First-principles data

One He atom in amorphous MgAl2O4 (at one cell's bottleneck, in a ring of 3 Al, 1 Mg and 4 O atoms, centred 1.68 Å from the nearest atom of the undisturbed glass, closest contact He to Al 1.93 Å) was studied in PBE0-D3(BJ) on r²SCAN+rVV10 geometries (remark: not checked against measurements; a learned potential made the glass), where its activation energy for permeation, from the gas phase to the top of the easiest path through the glass equals 1.49 eV and its diffusion barrier (highest point on the lowest-barrier path through the glass, relative to the lowest-energy site) equals 1.23 eV.

A Ga atom (bonded to 4 O; 3.89 Å from the defect) at an O vacancy (charge +2; the missing O was bonded to 2 In and 2 Ga; nearest metals Ga at 1.7 Å, Ga at 2.2 Å, In at 2.5 Å, In at 2.9 Å and Ga at 3.1 Å) in amorphous In-Ga mixed oxide with a molar In-to-Ga ratio of 1:5 was studied in HSE06 on r²SCAN geometries (remark: such values missed their lab check; a learned potential made the glass; includes a lasting rearrangement of the glass), where its ⁷¹Ga quadrupolar coupling constant C_Q equals 20.2 MHz.